With r2SCAN+U, we obtain for rhombohedral NaFe₃(CO₃)₄ [R32] a largest spin moment within a sphere of 3.69 μB.

Calculations on monoclinic C₄H₆Mn₂O₆ [P2₁/c] with r2SCAN+U+rVV10 yield a largest spin moment within a sphere of 4.25 μB, a mean spin splitting in the top 1 eV of filled states of 0.020 eV, a mean spin splitting in the bottom 1 eV of empty states of 0.025 eV and a best other order less best altermagnet of 0.0 meV per magnetic atom.

With r²SCAN, we obtain for tetragonal Cu₂FeGa intermetallic [P4/mmm] a largest spin moment within a sphere of 2.57 μB.

Calculations on Ba3NpZr2O9 [P-3m1] with r2SCAN+U yield a largest spin moment within a sphere of 2.57 μB.

Calculations on tetragonal CaTi₂O₄ (calcium titanium oxide) [I4₁/a] with r2SCAN+U yield a largest spin moment within a sphere of 0.68 μB and a best other order less best altermagnet of -0.6 meV per magnetic atom.

Calculations on orthorhombic CaMg₁₄CoO₁₆ (calcium magnesium cobalt oxide) [Pmmm] with r2SCAN+U yield a largest spin moment within a sphere of 2.55 μB.

Calculations on monoclinic Sr₂Pb₂Cu₃CmO₈ [P2/m] with r2SCAN+U yield a largest spin moment within a sphere of 6.48 μB.

Calculations on K2CeMnO4 [P2/m] with r2SCAN+U yield a largest spin moment within a sphere of 4.30 μB.